First-principles data

Al(CH3CH(CH3)O)(CH3)(ad) dissociation to Al(CH3CH(CH3)O)(ad) + CH3(ad) over Al3Ti(110) with Al termination
functional: r2SCAN+rVV10//rev-vdW-DF2
remark: the same calculation in rev-vdW-DF2 missed its lab check; the top lies below the separated reactants or products
reaction barrier measured from the adsorbed reactant: 0.95 eV

the reaction RhO(chd)* → Rh(chd)* + O* on Rh(111), chd: 1,3-cyclohexadiene
functional: RPBE//rev-vdW-DF2
remark: the top lies below the separated reactants or products
reaction barrier measured from the adsorbed reactant: -0.03 eV

the reaction CH* → C* + H* on Si-terminated NbSi2(10-12)
functional: r2SCAN+rVV10//rev-vdW-DF2
remark: the same calculation in rev-vdW-DF2 missed its lab check
reaction barrier measured from the adsorbed reactant: 1.69 eV

the reaction CH2CH* → C2H2* + H* on Al-terminated θ-CuAl2(001)
functional: optB88-vdW//rev-vdW-DF2
remark: the same calculation in rev-vdW-DF2 missed its lab check
reaction barrier measured from the adsorbed reactant: 1.17 eV

elementary step Mo(PF2)(PF3)2* + * → Mo(PF2)(PF3)* + PF3* on Mo(110)
functional: rev-vdW-DF2
remark: this method missed its lab check; further bonds break past the saddle
reaction barrier measured from the adsorbed reactant: 0.38 eV

reaction Ir(acac)(CO)2* → Ir(CH3C(O)CC(CH3)O)(CO)2* + H* on Ir(211), acac: acetylacetonate
functional: r2SCAN+rVV10//rev-vdW-DF2
remark: the same calculation in rev-vdW-DF2 missed its lab check
reaction barrier measured from the adsorbed reactant: 1.10 eV
apparent activation energy relative to the gas-phase reactant: -3.99 eV

SiH3OH* dissociation to SiH2OH* + H* at the (110) surface of tungsten
functional: optB88-vdW//rev-vdW-DF2
remark: the same calculation in rev-vdW-DF2 missed its lab check; it probably has a faster way to split
reaction barrier measured from the adsorbed reactant: 0.03 eV
apparent activation energy relative to the gas-phase reactant: -2.57 eV

SiFN(CH3)2(ads) → N(CH3)2(ads) + SiF(ads) on δ-Ni2Si(100) with Ni termination, axes b < a < c
functional: RPBE//rev-vdW-DF2
reaction barrier measured from the adsorbed reactant: 1.26 eV

dissociation of adsorbed Al(C2H5)3Cl into adsorbed Al(C2H5)3 and Cl on the Al/Co-terminated CoAl(110) surface
functional: RPBE//rev-vdW-DF2
reaction barrier measured from the adsorbed reactant: 0.10 eV

the reaction AlH(dmap)* → AlH* + dmap* on Al/Ni-terminated NiAl(110), dmap: 1-dimethylamino-2-propoxide
functional: rev-vdW-DF2
remark: this method missed its lab check
reaction barrier measured from the adsorbed reactant: 1.65 eV

fragmentation of surface-bound Mo(NH2)(HF)F2 into surface-bound Mo(NH2)F2 and HF on the (001) face of beta-Mo2N terminated by molybdenum and nitrogen
functional: rev-vdW-DF2
remark: this method missed its lab check
reaction barrier measured from the adsorbed reactant: 0.18 eV

the reaction SiF* → F* + Si* on Si-terminated MnP-type RhSi(011) (axes b < a < c)
functional: RPBE//rev-vdW-DF2
reaction barrier measured from the adsorbed reactant: 0.84 eV

reaction Si(CH3)(N(C(CH3)(NCH3))(CH3))* → Me-amd* + SiCH3* on Ru(0001), Me-amd: N,N'-dimethylacetamidinate
functional: RPBE//rev-vdW-DF2
reaction barrier measured from the adsorbed reactant: 0.07 eV

cleavage of hydrogen from surface-bound SiH2Cl2, with SiHCl2 and H both staying adsorbed, on NiSi2(111) terminated by silicon
functional: RPBE//rev-vdW-DF2
remark: the reactant is unbound in this method, so this means little
reaction barrier measured from the adsorbed reactant: 0.59 eV

cleavage of the acetylacetonate ligand from adsorbed Al(C2H5)2(acac) on Al/Rh-terminated RhAl(110) (both fragments remaining adsorbed), acac: acetylacetonate
functional: optB88-vdW//rev-vdW-DF2
remark: the same calculation in rev-vdW-DF2 missed its lab check; only an estimate, as no saddle converged
reaction barrier measured from the adsorbed reactant: 1.15 eV
apparent activation energy relative to the gas-phase reactant: -0.53 eV

elementary step AlH3I* → AlH2I* + H* on the Al-terminated (110) surface of γ-TiAl
functional: r2SCAN+rVV10//rev-vdW-DF2
remark: the same calculation in rev-vdW-DF2 missed its lab check; a bond is so stretched that an adsorbate may be little more than its pieces; the slab's lower magnetic state isn't used
reaction barrier measured from the adsorbed reactant: 0.13 eV